Calculated properties

When Cd$_{2}$Zn$_{2}$S$_{3}$Se in P3m1, no. 156 is calculated with LDA, the mean electron mass is 0.10 m_e.

When HfGeSi$_{2}$O$_{8}$ in Imm2, no. 44 (-2% biaxial strain in the (001) plane) is calculated with PBEsol, the mean electron mass is 0.39 m_e.

When SrCaF$_{4}$ in R$\bar{3}$m, no. 166 is calculated with PBE, the mean electron mass is 0.54 m_e.

When PbO in Pmn2$_{1}$, no. 31 (on the lattice of SnO) is calculated with rev-vdW-DF2, the mean electron mass is 0.28 m_e.

When InGaSc$_{2}$N$_{4}$ in Pm, no. 6 is calculated with PBEsol, the mean electron mass is 0.20 m_e.

We ran PBE on RbNiF$_{3}$ in Pm$\bar{3}$m, no. 221 and found that its mean electron mass is 2.32 m_e.

We ran PBE+D3(BJ) on Mg$_{3}$Bi$_{2}$S$_{2}$Cl$_{8}$ in C2/m, no. 12 and found that its mean electron mass is 0.94 m_e.

We ran GFN1-xTB (tight binding) on W$_{2}$Mo$_{2}$S$_{7}$Se in Cm, no. 8 (+2.4% biaxial strain in the (100) plane) and found that its mean electron mass is 0.77 m_e.

When HfZrGe$_{2}$O$_{8}$ in I$\bar{4}$, no. 82 is calculated with PBEsol, the mean electron mass is 0.85 m_e.

We ran r2SCAN on Tl2Te5 in I4/m (remark: doubtful) and found that its mean electron mass is 0.16 m_e.

When Zn$_{3}$SiGe$_{2}$N$_{6}$ in C2/m, no. 12 is calculated with LDA (remark: doubtful), the mean electron mass is 0.41 m_e.

When CdMg3S2Se2 in P3m1 is calculated with PBE, the mean electron mass is 0.20 m_e.

When Ge$_{2}$SiN$_{4}$ in Pm, no. 6 (+2.4% shear strain between [001] and [010]) is calculated with PBE, the mean electron mass is 0.35 m_e.

When Mg2TiGeO6 in R3 (-1% biaxial strain in the (0001) plane) is calculated with LDA (remark: doubtful: the differences between the cells may be largely numerical noise or rounding), the mean electron mass is 1.45 m_e.

We ran PBE on Ga$_{2}$SeS in R3m, no. 160 and found that its mean electron mass is 0.16 m_e.

When HfTi$_{2}$O$_{6}$ in C222, no. 21 is calculated with r2SCAN, the mean electron mass is 1.32 m_e.

When GeSi3O8 in Cmmm is calculated with PBE, the mean electron mass is 0.40 m_e.

When MgZn2O3 in P3m1 is calculated with PBEsol, the mean electron mass is 0.22 m_e.

When Ba$_{3}$ZrTi$_{2}$O$_{9}$ in P4/mmm, no. 123 (+4.5% shear strain between [110] and [001]) is calculated with optB88-vdW, the mean electron mass is 0.65 m_e.

When LaScBr$_{4}$Cl$_{2}$ in Pm, no. 6 (-0.75% uniaxial strain along [001]) is calculated with PBEsol (remark: doubtful), the mean electron mass is 1.97 m_e.

We ran PBE+D3(BJ) on CaBrCl in P2/m, no. 10 (+2.4% biaxial strain in the (001) plane) and found that its mean electron mass is 0.80 m_e.

When cubic pyrochlore Y$_{2}$Ge$_{2}$O$_{7}$ (+2.4% uniaxial strain along [111], other dimensions held) is calculated with LAK, the mean electron mass is 0.34 m_e.

When Cu$_{2}$InScO$_{4}$ in P$\bar{3}$m1, no. 164 is calculated with r2SCAN, the mean electron mass is 0.52 m_e.

When GeTiO$_{4}$ in Pmn2$_{1}$, no. 31 (on the lattice of GeSiO4) is calculated with LDA, the mean electron mass is 1.09 m_e.

When TiSi$_{5}$C$_{6}$ in R3, no. 146 is calculated with PBE, the mean electron mass is 0.70 m_e.

When WHfSi2O8 in Imm2 is calculated with r2SCAN, the mean electron mass is 1.89 m_e.

We ran PBEsol on Ba2AlTaO6 in P4/mmm (-1% biaxial strain in the (100) plane) (remark: doubtful) and found that its mean electron mass is 0.41 m_e.

When CdHgBr$_{4}$ in P$\bar{4}$m2, no. 115 is calculated with PW91, the mean electron mass is 0.29 m_e.

We ran PBE on Ga$_{2}$AlAs$_{3}$ in Cm, no. 8 (-1.5% uniaxial strain along [100]) and found that its mean electron mass is 0.04 m_e.

We ran PBE on Sc2Si3N4O3 in P-421m (remark: doubtful) and found that its mean electron mass is 1.15 m_e.

We ran PBEsol on Mg$_{3}$SeTe$_{2}$ in Imm2, no. 44 and found that its mean electron mass is 0.18 m_e.

When Sn3SeO6 in P-1 (-0.8% biaxial strain in the (001) plane) is calculated with LDA, the mean electron mass is 0.67 m_e.